We ran GGA-PBE on SbScS2Te (space group No. 44) and found that its E_f is -0.70 eV atom⁻¹. When CoFeSi4 (space group No. 227) is calculated with revPBE (remark: doubtful: it includes the strain energy of another functional's geometry), the E_f is -0.33 eV atom⁻¹. When CdCoC2S6 (space group R-3) is calculated with PET-OMat-S (machine-learned potential), the E_f is 0.09 eV atom⁻¹. We ran GGA-PBEsol on TlKBr2 (space group No. 164) and found that its E_f is -1.35 eV atom⁻¹. We ran MACE-MPA-0 (machine-learned potential) on GaAgO2 (space group No. 160) and found that its E_f is -1.29 eV atom⁻¹. We ran SevenNet-l3i5 (machine-learned potential) on PdPtSi (space group No. 189) and found that its E_f is -0.70 eV atom⁻¹. We ran GGA-PBE on AlGa2As3 (space group No. 8) (Cm order with 50% unlike pairs) and found that its E_f is -0.39 eV atom⁻¹. When Pt2GeSi (space group No. 26) is calculated with WC (remark: doubtful: it includes the strain energy of another functional's geometry), the E_f is -0.56 eV atom⁻¹. When Bi2Mn2Ba2O (space group No. 194) is calculated with GGA-PBEsol (remark: not the ground state), the E_f is -0.83 eV atom⁻¹. We ran PET-OMat-S (machine-learned potential) on NbNi9Al2 (space group P4/mmm) and found that its E_f is -0.40 eV atom⁻¹. When Zn2Ni2OF6 (space group No. 227) is calculated with PBE+U, the E_f is -2.19 eV atom⁻¹. We ran rSCAN on Fe3SeO6 (space group No. 146) (remark: doubtful: it includes the strain energy of another functional's geometry) and found that its E_f is -1.20 eV atom⁻¹.